Calculated properties

ωB97X-D3(BJ) gives the gas-phase ligand exchange Co(Me-amd)2 + Al(CH3)3 → Co(Me-amd)(CH3) + Al(Me-amd)(CH3)2 (Me-amd: N,N'-dimethylacetamidinate) a length of the newly formed Co–C bond in the first product of 1.99 Å, a Mayer bond order between the newly bonded Co and C atoms in the first product of 1.02, a charge on Co in the first product from Hirshfeld population analysis of 0.42 e, an Al-N bond length in the second product (bond formed by the reaction) of 1.94 Å, a Mayer bond index for the Al-N bond formed in the second product of 1.28 and a q(Al) (Hirshfeld, second product) of 0.49 e.